Computed values

Ge vacancy near the SiO2/relaxed Si0.25Ge0.75(001) interface, in the Si0.25Ge0.75, 4.7 Å away from interface 2, site bonded to 3 germanium and 1 silicon atoms by r²SCAN (remark: one site in one model; one charge is only metastable; a nearby site is lower; a lower state of another sort isn't counted; includes a wider rearrangement of the stack; the carrier is trapped on other atoms nearby; the same calculation in HSE06 missed its lab check) => +1/0 trap level above the Si0.25Ge0.75 valence band edge -0.43 eV